Simulation summary

According to GGA-PBEsol, Co5Pd3 in Amm2 has a D<sub>calc</sub> of 10.50 g cm⁻³, an average nearest-neighbor distance of 2.501 Å, a lattice parameter a of 4.150 Å, a lattice parameter b of 5.203 Å, a lattice constant c of 8.994 Å and an average distance between Co and its 12 nearest neighbours of 2.573 Å.

According to r2SCAN+D3(BJ), Mg4TeSeCl4 in C2/m has a D<sub>calc</sub> of 3.272 g cm⁻³, an average nearest-neighbor distance of 2.580 Å, a lattice parameter a of 19.04 Å, a lattice parameter b of 3.822 Å, a lattice constant c of 6.627 Å and an interaxial angle β in the conventional cell of 110.3 degrees.